Simulation summary

The initial uptake of MoCl5 after the inhibitor (dimethylamino)trimethylsilane (100 Pa; a layer with a one-molecule gap in each cell wherever it stays) on Cu(111) (clean) vs. a-SiO2 (4.1 OH nm⁻²) (precursor at 10 Pa) was studied in transition-state theory on rev-vdW-DF2//r2SCAN+rVV10 (no better than guessing on published processes) (remark: this method missed its lab check on sticking probabilities; first steps on ideal surfaces, not a film's selectivity; one patch of a glass that a learned potential made; the slab has a lower form; this approach missed its lab check on selectivity), where its decadic logarithm of the uptake rate ratio r(Cu(111))/r(SiO2) at 250 °C equals 8.4.